Calculated properties

tetragonal SnHf8 in I4/mmm, (100) surface plane, 9.5 Å thick layer; vdW-DF-C09; density of states within about 0.2 eV of the Fermi level: 1.153 states/eV per atom